Computed values

| compound | case | functional | remark | shortest C–Ir bond length between adsorbate and surface [Å] | d_C–H of the adsorbed species [Å] |
|---|---|---|---|---|---|
| CH$_2$ on Ir(111) with 2.9 preadsorbed PF$_3$ per nm² | slab area 1.03 × 10⁻¹⁴ cm² per cell | rev-vdW-DF2 | an adsorbed state may be short-lived | 2.07 | 1.10 |